First-principles data

* ordered HgSe0.8Te0.2 in R3m, +1.5% biaxial strain in the (0001) plane: SOGGA11 volume 34.5 Å³ per atom
* PbBa2Te3 in P-3m1, +2% biaxial strain in the (0001) plane: PBE0-1/3 calculated band gap 3.15 eV
* Au2SnBi in P-6m2, P-6m2 order with 50% unlike pairs: DFT (PBEsol) energy of formation -0.12 eV per atom
* SnIn4Ni3 in P4mm: DFT (PBEsol) volume 17.7 Å³ per atom